Computed values

RPBE run on ruthenium lead silicide Ru4Pb3Si (space group R3) (remark: doubtful: it includes the strain energy of another functional's geometry) finished: formation energy from the elements = 0.35 eV per atom
DFT-PBEsol run on copper scandium gallium oxide Cu2ScGaO4 (space group P-3m1) finished: lowest ω_opt(Γ) (< 0 if imaginary) = 42.94 cm⁻¹
rev-vdW-DF2 run on Sb2Se2Te, isolated sheet finished: calculated energy gap = 0.79 eV
PET-OMat-S (machine-learned potential) run on silver gold nitride AgAu2N (space group P4/mmm), -0.5% (001) biaxial strain (remark: without LO-TO splitting) finished: highest-frequency Γ mode without LO–TO splitting = 489 cm⁻¹
DFT-PBE run on tantalum nickel germanide TaNiGe (space group Pnma) finished: net spin moment = 0.00 μ_B/atom
r2SCAN+rVV10 run on GeO7Sc2Si (space group Cm), cell parameters taken from In2GeSiO7 finished: calculated energy gap = 4.82 eV
DFT-PBE run on B2PN, sheet, +1.6% uniaxial strain along a shortest lattice vector, other dimensions held finished: electron affinity χ = 3.23 eV
WC run on lanthanum titanium gallium oxide La2TiGaO6 (space group P4/mmm) finished: mean density of states in a window of roughly ±0.2 eV centred on EF = 0.332 states/eV per atom, spin polarisation near the Fermi level = 40.26 %, largest local magnetic moment (spin contribution) = 0.284 μ_B